Computed values

Q: What does r2SCAN ΔSCF on r2SCAN+rVV10 geometries give for a Cl atom (bonded to S; accepting an H bond from O; one of 2 alike) of intact adsorbed SOCl2 on non-crystalline HfO2 carrying 6.7 OH per nm² of surface (0.84 nm⁻² coverage) (remark: not checked against measurements; one small patch, and a learned potential made the glass; at best metastable, as a reacted form is lower; less sure, as electrons probably drifted into a level that the hole pulls down)?
A: The Cl 2p3/2 core-level shift (CLS) from the line of Cl bound to S in gas-phase SOCl2 is -1.96 eV and the final-state term of ΔBE(Cl 2p3/2) vs. gas-phase SOCl2 (reference Cl bonded to S) is -1.65 eV.

Task: estimate the PBEsol ΔSCF on r2SCAN+rVV10 geometries result for a Cl atom (in Cl2Si; bonded to Si; one of 2 alike) of the adsorbed product of the step SiCl3* → SiCl2* + Cl* (earlier: Si2Cl6 dissociates at its bond to SiCl3; SiCl3 = trichlorosilyl) on bare wurtzite ZnO(10-10) (coverage 0.75 per nm²) (remark: not checked against measurements; the product may have lower forms).
Answer: Cl 2p3/2 core-level shift (CLS) from the line of Cl bound to Si in gas-phase Si2Cl6 -0.97 eV